DFT results

| crystal | symmetry | functional | enthalpy of formation [eV/atom] |
|---|---|---|---|
| ordered W₂Si₀.₂₅Ge₀.₇₅ | P422, tetragonal | TM | 0.09 |